DFT results

1. SiO2(101) (α-cristobalite, 4.9 single silanols/nm²), band of the bend of CH bonded to two C and Hf (mixed with the C-C stretch of CH bonded to two C and Hf; the 4th highest in wavenumber of 6 such; 2 modes per cell) at the reacting site before the step O-Hf(C5H5)(NMe2)(OH)* + H2O → O-Hf(C5H5)(OH)2* + HNMe2 (earlier: HfCp(NMe2)3 binds at O-H and loses NMe2 as HNMe2, then H2O replaces the grafted group's NMe2 with OH, releasing HNMe2), 1.6 nm² surface cell: r²SCAN+rVV10 relative weight of the specified vibration in the band 54 %